* low quartz (SiO₂), Al_Si–C_O complex, C1 geometry, q = +3: PBEsol at r2SCAN's lattice (remark: the structure may be metastable in r2SCAN) d(C–O) at the defect 1.123 Å
* InGaZnO₄ in the amorphous state, O atom (bonded to 2 In, 1 Ga and 1 Zn; 2.96 Å from the defect) at an O vacancy (charge +2; the missing O was bonded to 3 In; nearest metals In at 2.1 Å, In at 2.2 Å, In at 2.2 Å, Zn at 3.0 Å and In at 3.2 Å): LAK on r2SCAN geometries (remark: such values missed their lab check; a learned potential made the glass) ¹⁷O quadrupole coupling C_Q (eQV_zz/h) 2.07 MHz
* a free-standing (011) film of 8 cation layers cut from polar orthorhombic (Pca21) HfO2, polar axis c, at -1.5% biaxial strain, bare, faces named by its polarization as cut: HSE06 on r2SCAN+rVV10 geometries (remark: not checked against measurements; the film left that phase as it relaxed, and what it became depends on the search; the k-mesh can miss a band edge) surface ionization energy at the positive end of the polarization 6.75 eV, IP (P⁻ surface) 6.75 eV, electron affinity (positive polarization face) 1.39 eV, electron affinity E_vac − E_C on the side with negative bound polarization charge 1.39 eV, calculated VBM–CBM gap (counting any surface states) 5.36 eV
* reaction Ru(C6H6)(chd)(g) + 31/2 O2(g) → Ru(s) + 12 CO2(g) + 7 H2O(g), chd: 1,3-cyclohexadiene: optB88-vdW//rev-vdW-DF2 (remark: this method missed its lab check, putting depositions too far uphill) electronic energy of reaction -65.20 eV, thermodynamic driving force as ΔG of reaction at 200 °C, each gas at 1 bar -66.28 eV, thermodynamic driving force as ΔG of reaction at 300 °C, each gas at 1 bar -66.60 eV, thermodynamic driving force as ΔG of reaction at 400 °C, each gas at 1 bar -66.92 eV
* Si(001)-2×1 with all other surface sites capped by H, band of the Ge-H stretch of GeH bonded to three Si (one mode per cell) at the reacting site before the step I* + H* → HI(g) (at facing atoms of two dimer rows (Si-I and Ge-H)), simulation cell of 2.4 nm²: PBEsol harmonic frequency 2021 cm⁻¹